rev-vdW-DF2//r2SCAN+rVV10 run on H2S on the α-cristobalite SiO2(101) facet with 4.9 Cl atoms per nm², coverage 0.61 per nm², intact (remark: not checked against measurements) finished: ΔE_ads (negative means binding) = -0.18 eV
HSE06-D3//r2SCAN+rVV10 run on PH3 adsorbate on Si(111) with a complete Si–H termination layer, coverage 0.87 per nm², intact (remark: not checked against measurements) finished: ΔE_ads (negative means binding) = -0.20 eV